NaGeCl3 in R3c by HSE06 hybrid DFT => calculated electronic band gap 4.75 eV
Re3SnS6Se2 in P3m1 by r²SCAN+D3(BJ) => volume per atom 19.9 Å^3/atom
LaSc2Ga2N5 in R-3m, with the lattice vectors of YSc2Ga2N5 by DD-r²SCANH => calculated electronic band gap 1.09 eV
Al4Te2SeS in R3m by PET-MAD-S 1.6+D3(BJ) (machine-learned potential) => modulus of rigidity (Hill average) 17.10 GPa, Hill Young's modulus E_H 41.51 GPa, C11 84.08 GPa, C12 20.34 GPa, C13 8.12 GPa, C33 22.51 GPa
Ga2AlNP2 in P3m1, under biaxial strain of +3% in the (0001) plane, other dimensions fixed by PET-OMAD-S+D3(BJ) (machine-learned potential) => strain energy 20.05 meV atom⁻¹, average in-plane stress (σ_xx + σ_yy)/2 (tensile > 0) 6.056 GPa
SrCa2NSb in P4/mmm by PET-OMAD-S+D3(BJ) (machine-learned potential) => lowest optical-branch frequency at the BZ center (negative for an imaginary mode) 84.61 1/cm
RbLaSe2 in R-3m by r²SCANh => calculated min. direct gap 3.493 eV
MgCd3S2Se2 in R-3m by SOGGA => enthalpy of formation -0.69 eV atom⁻¹
ZrFe5 in F-43m by GGA-PBEsol => C44 98.02 GPa, ω_max(Γ) of the simulation cell 412.7 1/cm, maximum site-projected spin moment 2.860 Bohr magnetons, Hill-averaged Poisson ratio 0.293, aggregate compressional wave velocity V_P 6.085 km/s, shear sound speed (polycrystalline) 3.291 km/s
Cs2CaCl2I2 in I4/mmm, +1.5% axial strain in the [100] direction by r2SCAN meta-GGA => lattice parameter c 19.12 Å, ρ_calc 3.603 g/cc, mean nearest-neighbour distance 3.134 Å, minimum first-shell coordination distance d_min of Cs 3.717 Å, distance from Cs to its farthest first-shell neighbor 3.946 Å, strain averaged over the two transverse directions -0.324 %
YMoGa in P4/nmm by DFT-LDA => DOS near E_F (about ±0.2 eV) 1.089 states/eV per atom, maximum site-projected spin moment 0.000 Bohr magnetons
ordered Sn0.5Ge0.5S2 in I-4 by r2SCAN meta-GGA => volume per atom 26.5 Å^3/atom
Sc2PbSnO6 in R-3 by r2SCAN meta-GGA => lowest optical-branch frequency at the BZ center (negative for an imaginary mode) 51.69 1/cm, in-plane (⊥ c) lattice thermal conductivity at room temperature 3.358 W/m·K
Ba3SrTa2O9 in P-3m1, biaxially strained by -1.2% in the (10-10) plane by r2SCAN meta-GGA => strain energy 2.686 meV atom⁻¹, average in-plane stress (σ_xx + σ_yy)/2 (tensile > 0) -2.337 GPa
rocksalt tantalum carbide, -1.5% axial strain in the [111] direction by r2SCAN meta-GGA => a 4.453 Å, ρ_calc 14.52 g/cc, mean nearest-neighbour distance 2.227 Å, minimum first-shell coordination distance d_min of C 2.227 Å, distance from C to its farthest first-shell neighbor 2.227 Å, strain averaged over the two transverse directions 0.428 % [expt.: unstrained TaC (Fm-3m): a = 4.45 Å; unstrained TaC (NaCl type, Fm-3m): density = 14.5 g/cm³ (X-ray density)]
Rb4LiH5 in R-3m by r²SCAN-L => volume per atom 22.2 Å^3/atom
HfTaTi4 in C2/m by r2SCAN meta-GGA => DOS near E_F (about ±0.4 eV) 1.087 states/eV per atom, ω_max(Γ) of the simulation cell 278.1 1/cm
HfScCu in P4/mmm by GGA-PBEsol (remark: doubtful: the average over energy may be far from the value at the Fermi level itself, and can even change the other way) => DOS near E_F (about ±0.2 eV) 1.408 states/eV per atom
MgZn4Se2Te3 in R3m, -2% uniaxial strain along [1-100] by r2SCAN meta-GGA => volume per atom 26.9 Å^3/atom
NiPd3In8 in Pm-3m by r2SCAN meta-GGA => enthalpy of formation -0.41 eV atom⁻¹
GeTiO4 in P2_1/c, with the lattice vectors of GeSiO4 by r2SCAN meta-GGA => mean nearest-neighbour distance 1.817 Å, average Ti-site bond length (6 nearest neighbors) 1.875 Å
ZrSn2S4Se2 in P3m1, P = 3 GPa by HSE06+D3(BJ) => calculated electronic band gap 0.92 eV
In2Al3As2Sb3 in R3m by r2SCAN meta-GGA => lowest optical-branch frequency at the BZ center (negative for an imaginary mode) 35.62 1/cm
Mg4TaO5 in I4/m by rSCAN (remark: doubtful: it includes the strain energy of another functional's geometry) => enthalpy of formation -2.42 eV atom⁻¹